When ErPtGa₅(101) surface (#123) is calculated with r2SCAN meta-GGA, the WF is 3.74 eV.

We ran r2SCAN meta-GGA on the (210) surface plane of zirconium monogermanide (ZrGe) (#62) and found that its WF is 4.12 eV.

We ran Boltzmann transport at a constant relaxation time (r2SCAN's bands fitted to HSE06's, with spin-orbit coupling) on KAg₃Sn₄Ge₃Si₃As₁₂ (#146) (temperature: 300, bands: hse06, doping: 19) and found that its thermopower at 300 K for 10¹⁹ cm⁻³ hole doping within the constant scattering time approximation is 374 μV/K, its hole conductivity effective mass at 300 K and a carrier concentration of 10¹⁹ cm⁻³ is 0.70 m_e, its hole Fermi-surface complexity factor (carrier density 10¹⁹ cm⁻³, T = 300 K) is 4.2, its maximum p-type power factor at 300 K (τ = 10 fs) is 12.7 μW/(cm K²), its peak thermoelectric power factor (PF) for holes along the most favourable axis at 300 K with a constant relaxation time of 10 fs is 24.5 μW/(cm K²) and its p-type PF_best/PF_worst at 300 K and the optimal doping for the best axis is 3.6.

We ran r2SCAN+rVV10 on Hf₅AuBi₂ (#140) and found that its theoretical density is 14.52 g/cm³, its energy above the convex hull of competing phases is 32 meV/atom, its cohesive energy is 5.61 eV/atom and its N(E_F) is 0.64 per eV per atom.

We ran r2SCAN+rVV10 on the (10-2) surface of NaVCl6 (C2/c) (remark: perhaps lowered by a distortion) and found that its surface energy σ is 0.25 J/m2.

We ran r2SCAN+U, at 300 K with vibrations on Pt₂TiO₆ (#18) and found that its V(300 K) from r2SCAN+U including phonons is 10.79 A^3/atom.

We ran r2SCAN meta-GGA on ZnGa2SiAs4 (I-42m) and found that its net magnetization is 0.00 μB/atom.

When Ag₂WMoO₆ (#225) is calculated with r2SCAN meta-GGA, the maximum local magnetic moment is 0.19 μ_B, the magnetization is 0.04 T and the abs(P(E_F)) is 15 %.

When Mg₄Al₃O (#166) is calculated with r2SCAN meta-GGA, the formation energy per atom is -0.65 eV/atom.

We ran r2SCAN meta-GGA on Cs₄GaAlSb₂Te₂(30-1) surface (#5) and found that its surface energy σ is 0.14 J/m2.

When HfSnGeO6 (P42nm) is calculated with r2SCAN meta-GGA, the formation energy per atom is -2.43 eV/atom.

We ran r2SCAN+rVV10 on Zr₃Co₃CuSnBi₂ (#44) and found that its formation energy per atom is -0.33 eV/atom.